[rev-vdW-DF2] SnPtTe₄ (P2/m, No. 10), -2% biaxial strain parallel to (010): strain energy = 7.165 meV per atom, avg. in-plane stress (+ = tension) = -2.186 GPa
[MACE-MPA-0 (machine-learned potential)] ordered AlP₀.₆As₀.₄ (R3m, No. 160), +2% [0001] uniaxial strain: strain energy = 3.758 meV per atom, stress along the uniaxial loading direction (positive for tension) = 2.781 GPa